{"formula": "intermetallic ThTl3", "sg": "Pm-3m, No. 221", "xc": "anisotropic Eliashberg theory in PBEsol, with spin-orbit coupling", "superconducting transition temperature from anisotropic Eliashberg theory including spin-orbit coupling [K]": 1.0}
{"formula": "TaPdPt2", "sg": "I4/mmm", "xc": "anisotropic Eliashberg theory in PBEsol, with spin-orbit coupling", "superconducting transition temperature from anisotropic Eliashberg theory including spin-orbit coupling [K]": 0.0}